DFT results

With DFT-r2SCAN, we obtain for Y$_{3}$AgGeS$_{7}$ [P6$_{3}$, no. 173] a calculated hydrostatic deformation potential of the lowest direct gap (dE/d ln V) of 0.19 eV and a bulk modulus (K) of 67.0 GPa. Calculations on BaRh$_{2}$Bi$_{2}$ [P2$_{1}$/m, no. 11] with r²SCAN+rVV10 yield an atomic volume of 25 Å³ per atom. With DFT-r2SCAN, we obtain for Sc$_{5}$RuAu$_{4}$ [P4/mmm, no. 123] a Sc 3d projected DOS at the Fermi level (states/eV per Sc atom) of 0.65, a Ru 4d projected DOS at the Fermi level (states/eV per Ru atom) of 0.31 and an Au 5d projected DOS at the Fermi level (states/eV per Au atom) of 0.098. With DFT-HSE06, we obtain for Ra$_{3}$Sb$_{2}$S$_{8}$ [P-3m1, no. 164] a calculated energy band gap of 2.5 eV. With r²SCAN+rVV10 shifted to the HSE06 gap, we obtain for AlGeS [R-3m, no. 166] a n(E ⊥ c) at 589 nm of 3.05 and a refractive index n$_{c}$ at 589 nm of 3.07. Calculations on K5NaBr6 [C2/m] with r²SCAN+rVV10 yield a number of electrons in occupied 3p states per K atom of 6.0, an occupied K 3p band center relative to the valence band maximum of -11.44 eV, a number of electrons in occupied 4p states per Br atom of 5.8 and an occupied Br 4p band center relative to the valence band maximum of -0.56 eV. With r²SCAN+U, we obtain for MnAgF₅ [C2/c] a principal EFG component V$_{zz}$ at the Ag site of 6.50 ×10²¹ V/m², an Ag quadrupolar asymmetry parameter η$_{Q}$ of 0.72, a principal EFG component V$_{zz}$ at the Mn site of -2.67 ×10²¹ V/m², a Mn quadrupolar asymmetry parameter η$_{Q}$ of 0.54, a magnitude of the Mn quadrupole coupling constant of 21.3 MHz and a highest ν$_{NQR}$(Mn) of 6.08 MHz. Calculations on Cs$_{2}$Na$_{2}$P$_{2}$Se$_{6}$ [C2/m, no. 12] with r²SCAN+rVV10 shifted to the HSE06 gap yield an index of refraction at 589 nm almost perpendicular to the ab-plane of 2.08, a principal refractive index at 589 nm (4° from a) of 2.23 and a b-axis refractive index at 589 nm of 2.29. With r²SCAN+rVV10, we obtain for CsTl$_{2}$U$_{3}$S$_{8}$ [Cm, no. 8] a number of electrons in occupied 5f states per U atom of 2.8, an occupied U 5f band center relative to the valence band maximum of -1.05 eV, a number of electrons in occupied 3p states per S atom of 4.5 and an occupied S 3p band center relative to the valence band maximum of -2.66 eV. With DFT-HSE06, we obtain for Mg$_{2}$ScCl$_{6}$ [P-1, no. 2] a maximum absolute local magnetic moment on Sc (atomic-sphere integration) of 0.58 Bohr magnetons. With DFT-r2SCAN, we obtain for LiVSeS [P-3m1, no. 164] a total magnetic moment per atom of 0.0 Bohr magnetons per atom. Calculations on MgV$_{8}$O$_{20}$ [Pm, no. 6] with r²SCAN+U+rVV10 yield a number of electrons in occupied 3d states per V atom of 2.9, a V 3d-band center vs. E$_{F}$ (occupied states) of -4.95 eV, a number of electrons in occupied 2p states per O atom of 4.7 and an O 2p-band center vs. E$_{F}$ (occupied states) of -4.32 eV. Calculations on Ba$_{2}$InF$_{8}$ [P-1, no. 2] with DFT-r2SCAN yield an absolute difference between majority- and minority-spin VBM energies of 0.01 eV and a conduction band edge splitting ΔE$_{c}$ between spin channels of 4.64 eV. With DFT-r2SCAN, we obtain for LaPdIn [P-62m, no. 189] an optical reflectivity R at 450 nm of 45 %, an optical reflectivity R at 550 nm of 54 %, an optical reflectivity R at 633 nm of 55 % and an optical reflectivity R at 650 nm of 54 %. With DFT-r2SCAN, we obtain for Ba$_{2}$Cu$_{3}$O$_{4}$F$_{2}$ [I4/mmm, no. 139] an atomic volume of 15 Å³ per atom. Calculations on Y$_{2}$Rh$_{5}$ZnGa$_{2}$ [P4/mbm, no. 127] with DFT-r2SCAN yield a number of electrons in occupied 4s states per Ga atom of 1.1, a Ga 4s-band center vs. E$_{F}$ (occupied states) of -7.38 eV, a number of electrons in occupied 4p states per Ga atom of 2.2 and a Ga 4p-band center vs. E$_{F}$ (occupied states) of -3.31 eV. Calculations on ScNiGe [Pnma] with DFT-r2SCAN yield a C$_{11}$ of 213 GPa, a C$_{12}$ of 63.3 GPa, a C$_{13}$ of 74.8 GPa, a C$_{22}$ of 245 GPa, a C$_{23}$ of 123 GPa and a C$_{33}$ of 229 GPa. With r²SCAN+rVV10, we obtain for BaAu$_{2}$P [I-4m2, no. 119] a color coordinate L* of 65, a colour parameter a* of -3, a CIELAB yellow-blue coordinate b* of -15 and a C* (CIELAB color) of 15. Calculations on Ti$_{2}$W [I4/mmm, no. 139] with DFT-r2SCAN yield a Ti 3d projected DOS at the Fermi level (states/eV per Ti atom) of 1.00 and a W 5d projected DOS at the Fermi level (states/eV per W atom) of 0.83. With r²SCAN+rVV10, we obtain for HgSnSe [P3m1, no. 156] a real dielectric function ε$_{1}$(633 nm) of 19 and an imaginary part of the dielectric function at 633 nm of 30. Calculations on V$_{2}$Co$_{3}$Al [Cmmm, no. 65] with DFT-r2SCAN yield a ΔH$_{f}$ of -0.3 eV atom⁻¹. Calculations on Cs$_{2}$Se$_{5}$ [C2/m, no. 12] with r²SCAN+rVV10 shifted to the HSE06 gap yield a zero-frequency electronic refractive index of 2.79, a high-frequency dielectric constant ε$_{∞}$ of 7.77, an index of refraction n for 589 nm light of 3.74, a static electronic birefringence of 0.728, a birefringence Δn at 589 nm of 1.370 and an E$_{onset}$ (direct absorption, α = 1/μm) of 1.68 eV. With r²SCAN + spin-orbit coupling, we obtain for SrYBO$_{4}$ [P2$_{1}$/m, no. 11] a valence-band spin splitting of 0.00 meV, a spin-splitting parameter α of the valence band of 0.00 eV Å, a CB spin splitting of 0.00 meV and a conduction-band spin-splitting coefficient α of 0.00 eV Å. With r²SCAN+rVV10 shifted to the HSE06 gap, we obtain for Sr$_{2}$GeS$_{4}$ [P2$_{1}$/m, no. 11] an E$_{onset}$ (direct absorption, α = 1/μm) of 3.54 eV, a calculated optical absorption onset relative to E$_{g}$ of 0.12 eV, an E$_{onset}$ (direct absorption, α = 10/μm) of 4.48 eV, a coefficient of direct absorption for 589 nm light of 0.00 per μm and a photovoltaic efficiency limit of a 0.5 μm film from direct optical transitions of 1.0 %.